Calculations on dissociative electron ionisation of an isolated CClBr2 molecule into CBr2⁺, atomic chlorine and 2 outgoing electrons with CCSD(T)//ωB97X-D3(BJ) (remark: not checked against measurements) yield a thermochemical reaction threshold ΔE(0 K) of 11.69 eV.